1. ordered Cd0.8Zn0.2F2 (space group R-3m): r2SCAN shifted to the HSE06 gap refractive index at long wavelengths 1.58, electronic permittivity 2.51, refractive index at 589 nm 1.60, birefringence at long wavelengths 0.003, birefringence at 589 nm 0.003, Abbe number 68
2. Po1 Rb2 S2 Ti1 (space group Cmcm): r2SCAN+rVV10 electron density of states mass 2.8 m_e, effective density of conduction states at 300 K 1.2e+20 per cm³, distance to the next conduction band 0.41 eV, hole mass 0.80 m_e, hole density of states mass 1.7 m_e, effective density of valence states at 300 K 5.4e+19 per cm³